a-InGaZnO4 (cooling rate 270 K/ps), O atom (bonded to 1 In, 1 Ga and 2 Zn; 3.48 Å from the defect) at interstitial H (charge -1; as a hydroxyl; nearest metals Ga at 2.3 Å, Ga at 2.6 Å, In at 2.9 Å, Ga at 2.9 Å and Zn at 3.0 Å); r²SCAN (remark: not checked against measurements; a learned potential made the glass; metals trap two of the electrons, and in HSE06 such forms are almost never as stable as charge +1; includes a lasting rearrangement of the glass; without the cell's charged background, about 0.2 eV higher per unit of positive charge; with the core hole its sign may differ); initial-state O 1s binding-energy shift (relative to its element's mean in the defect-free film): 0.37 eV; initial-state O 1s binding-energy shift (relative to the same atom without the defect): -0.01 eV